CsRbCu4F12 [Pmn2_1] was studied in r2SCAN+rVV10, where its modulus of rigidity equals 29 GPa and its elastic modulus equals 70 GPa.
Within r2SCAN+U+rVV10, BiTiO3 [P4mm] is found to have a D_calc of 7.48 g cm⁻³, a formation energy with respect to competing phases of 216 meV/atom and a N(EF) of 0.09 per eV per atom.
FeAlTiTe4 [P3m1] was studied in r2SCAN, where its formation energy per atom equals -0.4 eV per atom.
Within r2SCAN+U, Mn4Fe10O21 [C2/c] is found to have a net magnetic moment μ of 0.0 μ_B/atom.
Cr2IrSe5 [Cm] was studied in r2SCAN+rVV10 (remark: the magnetic order is undecided), where its maximum local moment m_max equals 2.89 μB, its saturation magnetisation μ_0M_s equals 0.00 T, its abs(P(EF)) equals 0.00 % and its min(E_non-FM) − EFM equals -20 meV per magnetic atom.
Within r2SCAN+U+rVV10, AgVNO5 [P-1] is found to have a D_calc of 4.34 g cm⁻³ and a formation energy with respect to competing phases of 51 meV/atom.
Within r2SCAN, orthoferrite YbFeO3 [Pnma] is found to have a calculated band gap Eg of 0.2 eV. When it is measured, the optical gap is 2.1 eV (orthorhombic).
Within r2SCAN, K2Ba2SCl4 [Cm] is found to have a formation energy per atom of -2.5 eV per atom.
Within r2SCAN, Mn3Ga2Al2 [C2/m] is found to have a cell volume per atom of 14 Å³/atom.
LaBiFe4O9 [Pmc2_1] was studied in r2SCAN+U, where its calculated band gap Eg equals 2.7 eV.
Zn3HfS5 [Pm] was studied in r2SCAN+rVV10, where its formation energy per atom equals -1.2 eV per atom.
Within r2SCAN, Nb2V4O9 [P3c1] is found to have a cell volume per atom of 11 Å³/atom.
The (010) surface of Ti4CrMnInAl [Pmm2] was studied in r2SCAN, where its surface energy σ equals 1.8 J m⁻².
Within r2SCAN, Ni2WAl [P-1] (remark: the magnetic order is undecided) is found to have a net magnetic moment μ of 0.0 μ_B/atom.
Within HSE06, NaLaTc2O6 [Pmc21] is found to have a maximum local moment m_max of 1.50 μB, a saturation magnetisation μ_0M_s of 0.00 T and a min(E_non-FM) − EFM of -249 meV per magnetic atom.
Within HSE06, Ba2Ca2Sb2O [I4/mmm] is found to have a calculated band gap Eg of 1.0 eV.